With DFT-LDA, we obtain for IrNiRu2Cu2 (space group C2/m) (remark: doubtful: it includes the strain energy of another functional's geometry) a formation energy referenced to the P-3m1 phases of IrNi3Cu2 and IrRu3Cu2 of 33.74 meV atom⁻¹.